First-principles data

## clean Ru(0001), (cyclopentadienyl)tris(dimethylamido)hafnium adsorbed on a full inhibitor layer of trimethylamine (bound by NMe3 → C3H8N* + ½ H2; 3.2 per nm²), less one molecule per cell,, cell footprint 1.57 nm²
optB88-vdW//r²SCAN+rVV10 results
remark: not checked against measurements
molecular E_ads, negative for exothermic adsorption: -1.19 eV